SevenNet-0 (machine-learned potential) run on Th₂N₂ClF (R3m) (remark: doubtful: the cell and its end members may not have kept one structure) finished: alloy formation enthalpy from the R-3m parent compounds ThNF and ThNCl = 11.76 meV/atom